DFT results

Compound, System, Method, Remark, Result
zinc in place of an tungsten atom in amorphous W2C, averaged over the different sites, PBEsol on r2SCAN geometries, not checked against measurements; a learned potential made the glass; only 1 site gave a value; sites were chosen for an easy hop of the host's atom, "binding energy with an adjacent tungsten vacancy, positive when binding is favorable -1.13 eV; activation barrier for a jump into an adjacent vacant W site 0.52 eV; ΔEa vs W self-diffusion, vacancy hop (barrier difference − binding) 0.70 eV"
bismuth in place of an tungsten atom in amorphous W2C, averaged over the different sites, DFT-r2SCAN, not checked against measurements; a learned potential made the glass; some hops don't start from their lowest state; some hops differ from the host atom's; only 2 sites gave a value; sites were chosen for an easy hop of the host's atom, "binding energy with an adjacent tungsten vacancy, positive when binding is favorable 0.39 eV; ΔEa vs W self-diffusion, vacancy hop (barrier difference − binding) -1.16 eV"
gallium in place of an tungsten atom in amorphous Ni55W45, averaged over the different sites, RPBE on r2SCAN geometries, not checked against measurements; a learned potential made the glass; only 1 site gave a value; sites were chosen for an easy hop of the host's atom, "binding energy with an adjacent tungsten vacancy, positive when binding is favorable 0.03 eV"
Ir on W's site in amorphous W39Si23N38, mean over sites, RPBE on r2SCAN geometries, not checked against measurements; a learned potential made the glass; only 2 sites gave a value; sites were chosen for an easy hop of the host's atom, "binding energy with an adjacent tungsten vacancy, positive when binding is favorable -0.09 eV; ΔEa vs W self-diffusion, vacancy hop (barrier difference − binding) 0.03 eV"
rhenium in place of an tungsten atom in amorphous Ta40W35Si25, averaged over the different sites, RPBE on r2SCAN geometries, not checked against measurements; a learned potential made the glass; only 2 sites gave a value; sites were chosen for an easy hop of the host's atom, "binding energy with an adjacent tungsten vacancy, positive when binding is favorable 0.05 eV; activation barrier for a jump into an adjacent vacant W site 1.44 eV; ΔEa vs W self-diffusion, vacancy hop (barrier difference − binding) -0.03 eV"
bismuth in place of an tungsten atom in amorphous Ni55W45, averaged over the different sites, RPBE on r2SCAN geometries, not checked against measurements; a learned potential made the glass; only 1 site gave a value; sites were chosen for an easy hop of the host's atom, "binding energy with an adjacent tungsten vacancy, positive when binding is favorable 1.04 eV"